When Zr substituting for Ta in TiTa2NbAl12 (Pmmm) (1 in 4) is calculated with vdW-DF2, the density of states within about 0.4 eV of the Fermi energy is 0.282 states/eV per atom.

When rock-salt lanthanum arsenide(001) surface (#225) (slab thickness = 15.5 Å) is calculated with PBEsol (remark: doubtful: it includes the strain energy of another functional's geometry), the specific surface energy is 0.7 J/m².

We ran PBEsol on neutral interstitial N (N_i) in Au5 Cu1 Sn6 (#148) (simulation box of 24 atoms) and found that its density of states within about 0.4 eV of the Fermi energy is 0.366 states/eV per atom.

We ran PBEsol on a neutral Al monovacancy (V_Al) in Al2 C1 Hf6 N1 (#12) (30 atoms per supercell, pure elements as reference) and found that its defect formation enthalpy ΔHf is 2.9 eV.

We ran PBEsol on Al6 As2 P3 Sb1(100) surface (#5) (slab thickness = 6.0 Å) and found that its conduction band minimum below the vacuum level is 5.2 eV.

We ran PBE on Al1 Ga1 O3 (#8) and found that its cell parameter a is 12.22 angstrom, its cell length b is 3.011 angstrom and its c lattice constant is 5.772 angstrom.

When a two-dimensional crystal of Mo1 S6 V1 W1 (#8) (1-layer slab) is calculated with r²SCAN+rVV10, the workfunction is 5.9 eV.

When ordered Sc0.6Al0.4N (#12) is calculated with PBE, the calculated band gap is 0.6 eV.